* trigonal HgPd2Cu3 (P-3m1, #164): rSCAN D(E) averaged from about 0.4 eV below to about 0.4 eV above EF 0.325 states/eV per atom
* orthorhombic V2MoW (Pmmm, #47): r²SCAN D(E) averaged from about 0.4 eV below to about 0.4 eV above EF 0.911 states/eV per atom, highest Γ-point phonon frequency of the simulation cell 310.0 cm^-1, energy of mixing ΔE_mix (reference states: VMo and VW, both in space group Cmmm) 0.983 meV atom⁻¹
* tetragonal Au2InSn2Sb (P-4m2, #115): optB88-vdW D(E) averaged from about 0.4 eV below to about 0.4 eV above EF 0.427 states/eV per atom
* Sn2Se3Te (P-6m2): LDA (remark: doubtful) D(E) averaged from about 0.4 eV below to about 0.4 eV above EF 0.465 states/eV per atom
* orthorhombic Co10TiAl (Imm2, #44): BLYP (remark: doubtful) D(E) averaged from about 0.4 eV below to about 0.4 eV above EF 1.203 states/eV per atom, spin polarization near EF -51.46 %, largest atomic spin magnetic moment 1.270 μ_B
* Ta2RhAl3 (P63/mmc): GGA-PBEsol D(E) averaged from about 0.4 eV below to about 0.4 eV above EF 0.571 states/eV per atom, Hill shear modulus 109.8 GPa, Young's modulus (Voigt–Reuss–Hill average) 275.7 GPa, elastic stiffness coefficient c11 322.9 GPa, elastic stiffness coefficient c12 100.9 GPa, elastic stiffness coefficient c13 127.7 GPa
* orthorhombic NbVRh2Pt2Zn2 (C222, #21): r2SCAN+D3(BJ)-ATM D(E) averaged from about 0.4 eV below to about 0.4 eV above EF 0.456 states/eV per atom, spin polarization near EF 25.31 %, largest atomic spin magnetic moment 1.104 μ_B, energy of mixing ΔE_mix (reference states: NbRhPtZn and VRhPtZn, both in space group I-4m2) 0.001 meV atom⁻¹
* B5Al2P4As3 (R3m): r²SCAN D(E) averaged from about 0.4 eV below to about 0.4 eV above EF 0.087 states/eV per atom
* hexagonal Ti3SnN2 (P63/mmc, #194): GGA-PBEsol D(E) averaged from about 0.4 eV below to about 0.4 eV above EF 0.562 states/eV per atom, Hill shear modulus 98.13 GPa, Young's modulus (Voigt–Reuss–Hill average) 248.7 GPa, elastic stiffness coefficient c11 289.0 GPa, elastic stiffness coefficient c12 69.37 GPa, elastic stiffness coefficient c13 150.2 GPa
* TaTiCo4Al4 (Cmmm): r²SCAN D(E) averaged from about 0.4 eV below to about 0.4 eV above EF 0.657 states/eV per atom, spin polarization near EF -40.87 %, highest Γ-point phonon frequency of the simulation cell 347.6 cm^-1, largest atomic spin magnetic moment 1.731 μ_B, energy of mixing ΔE_mix (reference states: TiCo2Al2 and TaCo2Al2, both in space group I4/mmm) -9.771 meV atom⁻¹
* orthorhombic HfTiGa2Sb2 (Imma, #74): r2SCAN+SOC D(E) averaged from about 0.4 eV below to about 0.4 eV above EF 0.692 states/eV per atom, energy of mixing ΔE_mix (reference states: TiGaSb and HfGaSb, both in space group P4/nmm) 14.68 meV atom⁻¹
* monoclinic SrCaAu2Ag2 (C2/m, #12): r²SCAN D(E) averaged from about 0.4 eV below to about 0.4 eV above EF 0.329 states/eV per atom, highest Γ-point phonon frequency of the simulation cell 187.1 cm^-1